DFT results

quartz-type BPO4 (P3121) | r2SCAN shifted to the HSE06 gap | onset of direct absorption at 1 per μm: 10.45 eV | computed onset above band gap: 1.10 eV | onset of direct absorption at 10 per μm: 10.74 eV | direct absorption at 589 nm: 0.00 per μm | efficiency of an ideal solar cell 0.5 μm thick by direct absorption: 0.0 %
hexagonal Ca10Si3O12(SO4)3F2 (P-6, no. 174) | r2SCAN shifted to the HSE06 gap | onset of direct absorption at 1 per μm: 7.33 eV | computed onset above band gap: 0.97 eV | onset of direct absorption at 10 per μm: 7.67 eV | direct absorption at 589 nm: 0.00 per μm | efficiency of an ideal solar cell 0.5 μm thick by direct absorption: 0.0 %
tetragonal CsPb2Cl5 | r2SCAN+rVV10 shifted to the HSE06 gap | onset of direct absorption at 1 per μm: 4.95 eV | computed onset above band gap: 0.16 eV | onset of direct absorption at 10 per μm: 4.96 eV | direct absorption at 589 nm: 0.00 per μm | efficiency of an ideal solar cell 0.5 μm thick by direct absorption: 0.0 %
rhombohedral KRaY(BO3)2 (R3m, no. 160) | r2SCAN shifted to the HSE06 gap | onset of direct absorption at 1 per μm: 6.78 eV | computed onset above band gap: 1.21 eV | onset of direct absorption at 10 per μm: 7.39 eV | direct absorption at 589 nm: 0.00 per μm | efficiency of an ideal solar cell 0.5 μm thick by direct absorption: 0.0 %
tetragonal Bi2InO4Cl (P4/mmm, no. 123) | r2SCAN shifted to the HSE06 gap | onset of direct absorption at 1 per μm: 3.11 eV | computed onset above band gap: 0.55 eV | onset of direct absorption at 10 per μm: 4.68 eV | direct absorption at 589 nm: 0.00 per μm | efficiency of an ideal solar cell 0.5 μm thick by direct absorption: 2.4 %
monoclinic lithium barium nickel fluoride LiBaNiF6 (Cc, no. 9) | r2SCAN+U shifted to the HSE06 gap | onset of direct absorption at 1 per μm: 3.29 eV | computed onset above band gap: 0.03 eV | onset of direct absorption at 10 per μm: 5.45 eV | direct absorption at 589 nm: 0.00 per μm | efficiency of an ideal solar cell 0.5 μm thick by direct absorption: 1.2 %
orthorhombic Sc2O2BrCl (Pmm2, no. 25) | r2SCAN+rVV10 shifted to the HSE06 gap | onset of direct absorption at 1 per μm: 5.15 eV | computed onset above band gap: 0.28 eV | onset of direct absorption at 10 per μm: 5.28 eV | direct absorption at 589 nm: 0.00 per μm | efficiency of an ideal solar cell 0.5 μm thick by direct absorption: 0.0 %
orthorhombic Zn2NBr (Pna2_1, no. 33) | r2SCAN shifted to the HSE06 gap | onset of direct absorption at 1 per μm: 3.51 eV | computed onset above band gap: 0.13 eV | onset of direct absorption at 10 per μm: 4.59 eV | direct absorption at 589 nm: 0.00 per μm | efficiency of an ideal solar cell 0.5 μm thick by direct absorption: 1.2 %
RbGeSbBr6 (P312) | r2SCAN+rVV10 shifted to the HSE06 gap | onset of direct absorption at 1 per μm: 3.57 eV | computed onset above band gap: 0.18 eV | onset of direct absorption at 10 per μm: 3.68 eV | direct absorption at 589 nm: 0.00 per μm | efficiency of an ideal solar cell 0.5 μm thick by direct absorption: 1.0 %
orthorhombic Sr3Se2S (Immm, no. 71) | r2SCAN+rVV10 shifted to the HSE06 gap | onset of direct absorption at 1 per μm: 3.70 eV | computed onset above band gap: 0.57 eV | onset of direct absorption at 10 per μm: 3.86 eV | direct absorption at 589 nm: 0.00 per μm | efficiency of an ideal solar cell 0.5 μm thick by direct absorption: 0.5 %
monoclinic LiAgP2S6 (C2/c, no. 15) | r2SCAN shifted to the HSE06 gap | onset of direct absorption at 1 per μm: 2.93 eV | computed onset above band gap: 0.23 eV | onset of direct absorption at 10 per μm: 3.13 eV | direct absorption at 589 nm: 0.00 per μm | efficiency of an ideal solar cell 0.5 μm thick by direct absorption: 5.1 %
rhombohedral Li3TaSeS3 (R3m, no. 160) | r2SCAN+rVV10 shifted to the HSE06 gap | onset of direct absorption at 1 per μm: 4.25 eV | computed onset above band gap: 0.29 eV | onset of direct absorption at 10 per μm: 4.29 eV | direct absorption at 589 nm: 0.00 per μm | efficiency of an ideal solar cell 0.5 μm thick by direct absorption: 0.0 %